Computed values

HSE06 hybrid DFT predicts that KIF2 (space group R-3m) has a computed minimum direct energy gap of 3.11 eV, a bandgap calculated with spin–orbit coupling (SOC) of 2.76 eV and a computed direct band gap with SOC of 2.81 eV.

HSE06 hybrid DFT gives Na<sub>3</sub>SbO(PO<sub>4</sub>)<sub>2</sub> (space group #19) a computed minimum direct energy gap of 4.86 eV, a bandgap calculated with spin–orbit coupling (SOC) of 4.82 eV and a computed direct band gap with SOC of 4.86 eV.

r2SCAN meta-GGA gives Li3Nd2PmSe6 (space group C2/m) (remark: 4f levels left out) a computed minimum direct energy gap of 2.25 eV.

HSE06 hybrid DFT gives CeMg2H7 (space group P41212) a computed minimum direct energy gap of 3.08 eV.

HSE06 hybrid DFT gives potassium hexafluorovanadate(V) (KVF<sub>6</sub>) (space group #148) a computed minimum direct energy gap of 5.07 eV and a bandgap calculated with spin–orbit coupling (SOC) of 5.00 eV.

HSE06 hybrid DFT gives CeCrZrO6 (space group P42nm) a computed minimum direct energy gap of 1.97 eV.

HSE06 hybrid DFT predicts that sodium tripolyphosphate (Na<sub>5</sub>P<sub>3</sub>O<sub>10</sub>) (space group #15) has a computed minimum direct energy gap of 6.65 eV and a bandgap calculated with spin–orbit coupling (SOC) of 6.57 eV.

HSE06 hybrid DFT predicts that Ba<sub>2</sub>AgCuS<sub>2</sub>F<sub>2</sub> (space group #115) has a computed minimum direct energy gap of 2.71 eV and a bandgap calculated with spin–orbit coupling (SOC) of 2.69 eV.